DFT results

According to r2SCAN+rVV10, FrBr2 (I4/mmm, #139) has a mh* (ab plane) of 8.1 mₑ and a hole mass parallel to the c-axis of 0.41 mₑ.